DFT results

crystal & case & theory & result \\
\hline
gaseous MnBr3⁻ & sextet, anion of: manganese tribromide & ωB97X-D3(BJ) & Hirshfeld charge on Mn 0.25 e; net charge on each Br atom from Hirshfeld population analysis -0.42 e; Hirshfeld spin population ρ$_{spin}$(Mn) 4.65; integrated spin density on each Br atom (Hirshfeld partitioning) 0.12 \\
gaseous MnCp⁻ & sextet, anion of: (cyclopentadienyl)manganese & ωB97X-D3(BJ) & Hirshfeld charge on Mn -0.32 e; Hirshfeld charge on the Cp ligand -0.68 e; Hirshfeld spin population ρ$_{spin}$(Mn) 4.91; Hirshfeld spin population of the cyclopentadienyl (Cp) group 0.10 \\
gaseous Mn(OAc)2 & name: bis(acetato)manganese & ωB97X-D3(BJ) & Hirshfeld charge on Mn 0.57 e; Hirshfeld charge on each acetato ligand -0.28 e; Hirshfeld spin population ρ$_{spin}$(Mn) 4.69; Hirshfeld spin population on each acetato ligand 0.15 \\
gaseous MnBr2 & name: manganese dibromide & ωB97X-D3(BJ) & Hirshfeld charge on Mn 0.51 e; net charge on each Br atom from Hirshfeld population analysis -0.26 e; Hirshfeld spin population ρ$_{spin}$(Mn) 4.76; integrated spin density on each Br atom (Hirshfeld partitioning) 0.12 \\